Calculated properties

Crystal & Symmetry & System & Theory & Remark & Result \\
\hline
half-Heusler GaLiSi & - & - & r2SCAN's bands fitted to HSE06's (with spin-orbit coupling) & - & bandgap of the input band structure (HSE06 with SOC) 0.50 eV \\
GaPSe$_{2}$S$_{2}$ & C2 & - & HSEsol & - & ΔH$_{f}$ -0.4 eV atom⁻¹ \\
Hf$_{2}$N & P4$_{2}$/mnm & - & r2SCAN+rVV10 & - & ΔH$_{f}$ -1.4 eV atom⁻¹ \\
Pb2Bi2Se4S & P-3m1 & - & HSE06+D3 & without spin-orbit coupling & calculated band gap 0.7 eV \\
Sr3AlO4F & I4/mcm & - & HSE06 & - & magnetic moment per atom 0.0 μB/atom \\
Ta$_{2}$KTe$_{4}$ & C2/m & - & r²SCAN & - & ω$_{p}$,mid/ω$_{p}$,max (principal values) 0.53; solar absorption efficiency of a flat surface 66 %; localised surface plasmon Q factor (−ε$_{1}$/ε$_{2}$) for 1550 nm light 0.00; power reflection coefficient at 1550 nm 39 %; absolute reflectance anisotropy between polarizations at 1550 nm 44 points \\
Y$_{2}$O$_{4}$ & C2/m & (201)-oriented surface & r²SCAN & - & surface energy 1.1 J m⁻² \\
PbSe$_{3}$ & P2$_{1}$/m & - & r2SCAN+rVV10 & - & calculated band gap 0.7 eV \\
CoMo$_{4}$Hf$_{9}$ & P6$_{3}$/mmc & (10$\bar{1}$1)-oriented surface, no spin & r²SCAN & - & surface energy 2.3 J m⁻² \\
spinel Al$_{2}$CdSe$_{4}$ & - & - & full matrix elements in PBEsol, on HSE06's bands & - & μ$_{e}$ from full e–ph matrix elements 1100 cm²/(V s) \\
Rh$_{2}$SrGe$_{2}$ & I4/mmm & (001)-oriented surface & r²SCAN & - & surface energy 1.0 J m⁻² \\
Th2S3-type Ti$_{2}$O$_{3}$ & - & - & a fit to the RPA's screening (on r2SCAN's bands) & - & inverse screening length μ 1.50 Å⁻¹ \\
HgCu$_{2}$SiTe$_{2}$S$_{2}$ & C2 & - & HSE06 & - & calculated direct gap E$_{g}$^dir 1.05 eV \\
ScCuBa$_{2}$O$_{4}$ & P4/mmm & - & r2SCAN+U+rVV10 & - & density 5.53 g/cm³; E$_{hull}$ (compound itself excluded from the hull) -38 meV/atom \\
Rh$_{3}$Ca$_{4}$ & C2/c & - & r²SCAN & - & shear modulus 21 GPa; Young's modulus E 56 GPa \\
BeHg$_{2}$Te$_{3}$ & Cc & - & r2SCAN's bands fitted to HSE06's (with spin-orbit coupling) & - & bandgap of the input band structure (HSE06 with SOC) 0.90 eV \\
Ir$_{2}$Co$_{5}$ & C2/m & - & r²SCAN & - & maximum atomic magnetic moment μ$_{max}$ 2.09 Bohr magnetons; μ_0M_s 1.59 T; unsigned degree of spin polarisation at E$_{F}$ 65 %; energy gain of the FM state over the most stable alternative spin configuration 102 meV per magnetic atom \\
chalcopyrite MgSiP$_{2}$ & - & - & G₀W₀@r2SCAN & - & calculated min. direct gap (G0W0, incl. SOC) 2.34 eV; calculated G0W0+SOC direct–fundamental gap difference 0.00 eV \\
Ag$_{5}$Mg$_{2}$ & C2/c & (221)-oriented surface & r²SCAN & - & work function Φ 4.1 eV \\
Zn$_{3}$La$_{2}$Ge$_{6}$ & Cmcm & - & r2SCAN, harmonic & - & upper limit of the r2SCAN phonon spectrum 246 cm⁻¹; min. cell-doubling phonon freq. (r2SCAN, imaginary as negative) 36 cm⁻¹; r2SCAN ratio of the top to the bottom of the first phonon gap (1 if gapless) 1.07; RMS displacement of Ge along one axis at 0 K (r2SCAN) 0.0423 angstrom; average vibrational frequency of Ge (r2SCAN) 156 cm⁻¹; Ge-sublattice mean force constant at the r2SCAN level 119 N/m \\
AgCuSe2 & P21/c & - & r2SCAN+rVV10 & - & ΔH$_{f}$ -0.1 eV atom⁻¹ \\
Cd$_{5}$Te$_{4}$S & I$\bar{4}$ & temperature: 300 & Boltzmann equation in PET-MAD, on a structure that the potential relaxed and DFT didn't & - & relative weight of the Wigner coherence term in κ$_{lat}$ at room temperature (BTE with an ML interatomic potential) 2.76 %; MLIP-BTE ratio of four-phonon to total scattering for heat-conducting modes at room temperature 22.5 %; κ-weighted median phonon MFP (MLIP, BTE, 300 K) 197.3 nm; a-axis lattice thermal conductivity at room temperature (BTE, machine-learned potential) 4.09 W/m-K; b-axis lattice thermal conductivity at room temperature (machine-learned interatomic potential, phonon BTE) 4.09 W/m-K; c-axis phonon thermal conductivity κ$_{ph}$ at room temperature (Boltzmann transport equation, MLFF) 3.45 W/m-K \\
Zr$_{2}$BiO$_{2}$ & I4/mmm & (102)-oriented surface & r2SCAN+rVV10 & - & work function Φ 3.7 eV \\
Ti5Ge3 & P63/mcm & - & r2SCAN, from the Fermi surface & - & average plasma frequency 2.41 eV \\